Calculated properties

Q: What does RPBE give for Ca<sub>3</sub>Al<sub>2</sub>Si<sub>3</sub>O<sub>12</sub> (#230)?
A: The longitudinal sound speed is 8.79 km s⁻¹, the v<sub>T</sub> is 5.18 km s⁻¹ and the Debye temperature θ<sub>D</sub> is 768 K.
Measurements on it find a longitudinal speed of sound of 9.31 km/s (grossular, 298 K, Voigt-Reuss-Hill average), a transverse speed of sound of 5.453 km/s (grossular garnet, 300 K, isotropic average from elastic moduli) and a Debye temperature of 819 K (298 K, from elastic constants).